Calculated properties

With r2SCAN+rVV10, we obtain for Ba3La4Te8 (C2/m) an E_form of -1.89 eV atom⁻¹. With r2SCAN+rVV10, we obtain for La2SnTe (R-3m) an E_form of -1.42 eV atom⁻¹. With DFT (r2SCAN), we obtain for Sc2MnIr3Si4 (P-4m2) an E_form of -0.91 eV atom⁻¹. With DFT (r2SCAN), we obtain for ScTiMo2C3 (Cm) an E_form of -0.47 eV atom⁻¹.